DFT results

r2SCAN meta-GGA run on Sr2Cu4Sb3As (P-4m2) finished: ρ × λ (worst axis) = 62.4 ×10⁻¹⁶ Ω m²
r2SCAN meta-GGA run on Zr6Ni2N (C2/m) finished: ρ × λ (worst axis) = 29.7 ×10⁻¹⁶ Ω m²